DFT results

compound & space group & case & functional & remark & result \\
\hline
TiIrAu & - & film with its surfaces parallel to the (100) planes, film thickness ~13 Å, plane indexed on the ordered lattice, Pt replacing the outermost Au atoms & WC & doubtful & D(E) averaged from about 0.2 eV below to about 0.2 eV above E$_F$ 0.812 states/eV per atom \\
La$_2$RuSi(11$\bar{2}$0) & R3m, No. 160 & slab thickness = 10.4 Å & HSE06 & - & D(E) averaged from about 0.2 eV below to about 0.2 eV above E$_F$ 0.644 states/eV per atom \\
ScIrCoGa(1 1 0) & F$\bar{4}$3m, No. 216 & slab thickness = 10.7 Å & BEEF-vdW & - & D(E) averaged from about 0.2 eV below to about 0.2 eV above E$_F$ 0.532 states/eV per atom; largest atomic spin magnetic moment 0.513 Bohr magnetons \\
Ba$_2$MgAu & R3m, No. 160 & - & SCAN+rVV10 & - & D(E) averaged from about 0.2 eV below to about 0.2 eV above E$_F$ 0.856 states/eV per atom; mean magnitude of the group velocity on the Fermi surface 3.653 10⁵ m/s \\
TaCuZn$_2$(1 1 0) & P4/mmm, No. 123 & slab thickness = 5.9 Å & PBEsol & - & D(E) averaged from about 0.2 eV below to about 0.2 eV above E$_F$ 0.556 states/eV per atom \\
MoPd5 & Cmmm & (010) surface, 11.6 Å film & HSE06 & - & D(E) averaged from about 0.2 eV below to about 0.2 eV above E$_F$ 0.496 states/eV per atom \\
Y$_2$IrSi$_2$(1 0 0) & P4/mbm, No. 127 & slab thickness = 12.9 Å & PBEsol & - & D(E) averaged from about 0.2 eV below to about 0.2 eV above E$_F$ 0.635 states/eV per atom \\
NbAu(1 1 0) & P4/mmm, No. 123 & slab thickness = 8.0 Å & mBEEF & - & D(E) averaged from about 0.2 eV below to about 0.2 eV above E$_F$ 0.939 states/eV per atom \\
NbVMo$_2$(1 1 0) & Fm$\bar{3}$m, No. 225 & slab thickness = 8.8 Å & HSE06 & - & D(E) averaged from about 0.2 eV below to about 0.2 eV above E$_F$ 0.705 states/eV per atom \\
Zr2Ti2N3 & C2/m & (001) surface, 10.2 Å film & r2SCAN+rVV10+SOC & - & D(E) averaged from about 0.2 eV below to about 0.2 eV above E$_F$ 0.545 states/eV per atom \\
Zr$_5$Ag(1 0 1) & P4/mmm, No. 123 & slab thickness = 12.2 Å & HSE06 & - & D(E) averaged from about 0.2 eV below to about 0.2 eV above E$_F$ 0.821 states/eV per atom \\
Mg$_3$Y$_3$IrZn$_2$(10$\bar{1}$0) & P$\bar{6}$2m, No. 189 & slab thickness = 6.2 Å & HSE06 & - & D(E) averaged from about 0.2 eV below to about 0.2 eV above E$_F$ 0.786 states/eV per atom \\
HfPd$_2$Si$_2$(1 0 0) & I4/mmm, No. 139 & slab thickness = 7.8 Å & vdW-DF3-opt1 & - & D(E) averaged from about 0.2 eV below to about 0.2 eV above E$_F$ 0.653 states/eV per atom \\
HfTiN2 & R-3m & - & HSE06 & - & D(E) averaged from about 0.2 eV below to about 0.2 eV above E$_F$ 0.326 states/eV per atom; mean magnitude of the group velocity on the Fermi surface 7.736 10⁵ m/s \\
RuAl$_8$ & I4/mmm, No. 139 & - & r²SCAN & - & D(E) averaged from about 0.2 eV below to about 0.2 eV above E$_F$ 0.405 states/eV per atom \\
TiVMo$_2$N$_4$ & P$\bar{6}$m2, No. 187 & - & HSE12 & - & D(E) averaged from about 0.2 eV below to about 0.2 eV above E$_F$ 0.263 states/eV per atom \\